Computed values

gas-phase dissociative ionization e⁻ + Ni(CO)3(NCMe) → Ni(CO)2(NCMe) + CO⁺ + 2 e⁻, NCMe: acetonitrile
functional: B2GP-PLYP-D3(BJ)//ωB97X-D3(BJ)
remark: not checked against measurements
thermochemical threshold energy at 0 K: 15.54 eV

gas-phase dissociative ionization e⁻ + ZrCl3(Me-amd) → ZrCl2(Me-amd) + Cl⁺ + 2 e⁻, Me-amd: N,N'-dimethylacetamidinato
functional: PBE0-D3(BJ)//ωB97X-D3(BJ)
remark: not checked against measurements
thermochemical threshold energy at 0 K: 17.67 eV